## C$_2$VW [P-3m1, trigonal]
r²SCAN results
bulk modulus: 337 GPa

## Cu$_2$IrNb [P4/mmm, tetragonal]
PET-MAD-S 1.6 (machine-learned potential) results
bulk modulus: 184 GPa

## Mg$_3$O$_4$Zn [Pm-3m, cubic]
GGA-PBEsol results
bulk modulus: 168 GPa

## Pt2GeSi [P4mm]
MACE-MPA-0 (machine-learned potential) results
bulk modulus: 179 GPa